Computed values

Formula, Space group, Case, Method, Remark, Result
Au2Sn3, R-3c, "Ag substituting for Au, 1 in 12", r2SCAN+D3(BJ)-ATM, -, energy of substitution 0.67 eV
V4Au2CN, "P-3m1, #164", "oxygen substitutional on carbon, 1 in every 4 substituted", r2SCAN+rVV10, -, energy of substitution -2.01 eV
(100)-oriented ordered ZnS0.6Se0.4 surface, "Imm2, #44", slab thickness = 7.7 Å, LDA, doubtful: it includes the strain energy of another functional's geometry, E_surf 0.67 J m-2
(110)-oriented La3Pt4Ge2 surface, "C2/m, #12", slab thickness = 8.0 Å, PBEsol, -, calculated E_gap 0.00 eV
Si6GeSn5, "Cm, #8", "bismuth substitutional on tin (site 3 of 5), 1 in every 15 substituted", BEEF-vdW, -, density of states within about 0.4 eV of the Fermi energy 0.173 states/eV per atom
kotulskite (PdTe), P63/mmc, "Ru substituting for Pd, 1 in 16", PET-OMat-S (machine-learned potential), -, energy of substitution 0.80 eV
(10-10)-oriented SrPd2Al surface, "R-3m, #166", slab thickness = 10.0 Å, r2SCAN+rVV10, -, E_surf 1.40 J m-2
(010)-oriented HfNiP surface, "Pnma, #62", slab thickness = 7.3 Å, SevenNet-0 (machine-learned potential), -, E_surf 1.55 J m-2